DFT results

r2SCAN+rVV10 predicts that 3L MoSe2 (AbA/BcB/AbA) (sites labeled bottom to top, uppercase for anions, external vertical electric field D/ε0, upward taken as positive, frozen geometry) (remark: not checked against measurements) has an electronic polarizability per area α_⊥/ε_0 (from the slope of the potential step versus applied field) of 16.73 Å. HSE06 on r2SCAN+rVV10 geometries predicts that a 3-layer stack of InSe in AbbA CaaC AbbA stacking (sites labeled bottom to top, uppercase for anions, external vertical electric field D/ε0, upward taken as positive, frozen geometry) (remark: not checked against measurements) has an electronic polarizability per area α_⊥/ε_0 (from the slope of the potential step versus applied field) of 21.45 Å.